Computed values

FeZn2Al [I4/mmm] was studied in r²SCAN, where its real part of the dielectric function at 633 nm equals 13 and its ε_2 at 633 nm equals 26. CH5N5O [Fdd2] was studied in r2SCAN+rVV10 shifted to the HSE06 gap, where its direct absorption onset at α = 1 μm⁻¹ equals 5.16 eV, its theoretical absorption onset relative to the band gap equals 0.00 eV, its direct absorption onset at α = 10 μm⁻¹ equals 5.24 eV, its linear absorption coefficient (direct transitions, 589 nm) equals 0.00 per μm and its η_max of an ideal 0.5 μm thick solar cell (direct transitions only) equals 0.0 %. YCu2 [Imma] was studied in r²SCAN, where its absorption cross section per unit volume of a small sphere in water from 400 to 700 nm equals 24 μm²/μm³ and its absorption cross section per unit volume of a small sphere in water from 700 to 1350 nm equals 3.8 μm²/μm³. ScCmO4 [P4/mmm] was studied in r²SCAN, where its plasma frequency equals 2.75 eV, its root-mean-square Fermi velocity equals 3.31 ×10⁵ m/s, its ρ_0λ product equals 22.9 ×10⁻¹⁶ Ω m², its lowest plasma frequency ω_p equals 2.62 eV, its largest intraband plasma frequency equals 3.01 eV and its ρλ product along the best axis equals 19.2 ×10⁻¹⁶ Ω m².